Calculated properties

compound, symmetry, functional, result
LaCrO4, P21/c, r²SCAN+U, average volume of lanthanum atoms by Bader partitioning 17.8 Å^3; average volume of chromium atoms by Bader partitioning 7.6 Å^3; average volume of oxygen atoms by Bader partitioning 14.2 Å^3
Ra2SrSc2O6, I4/mmm, r2SCAN, average volume of radium atoms by Bader partitioning 27.1 Å^3; average volume of strontium atoms by Bader partitioning 16.3 Å^3; average volume of scandium atoms by Bader partitioning 9.4 Å^3; average volume of oxygen atoms by Bader partitioning 15.5 Å^3
orthorhombic Hf2Co5B4, "Fmmm, orthorhombic", r2SCAN, average volume of hafnium atoms by Bader partitioning 12.4 Å^3; average volume of cobalt atoms by Bader partitioning 11.0 Å^3; average volume of boron atoms by Bader partitioning 8.3 Å^3
TmPdAl, Pnma, r2SCAN, average volume of thulium atoms by Bader partitioning 15.9 Å^3; average volume of palladium atoms by Bader partitioning 29.4 Å^3; average volume of aluminum atoms by Bader partitioning 12.0 Å^3
Ti2Pd6Au, C2/m, r2SCAN, average volume of titanium atoms by Bader partitioning 9.7 Å^3; average volume of palladium atoms by Bader partitioning 16.4 Å^3; average volume of gold atoms by Bader partitioning 18.8 Å^3
orthorhombic Ti6MnRh5, "Cmmm, orthorhombic", r2SCAN, average volume of titanium atoms by Bader partitioning 9.6 Å^3; average volume of manganese atoms by Bader partitioning 15.7 Å^3; average volume of rhodium atoms by Bader partitioning 20.0 Å^3
TlSr2MnO5, P4/mmm, r²SCAN+U, average volume of thallium atoms by Bader partitioning 18.5 Å^3; average volume of strontium atoms by Bader partitioning 15.5 Å^3; average volume of manganese atoms by Bader partitioning 7.6 Å^3; average volume of oxygen atoms by Bader partitioning 13.3 Å^3
orthorhombic Fe6GeB2, "Immm, orthorhombic", r2SCAN, average volume of iron atoms by Bader partitioning 10.5 Å^3; average volume of germanium atoms by Bader partitioning 14.1 Å^3; average volume of boron atoms by Bader partitioning 8.3 Å^3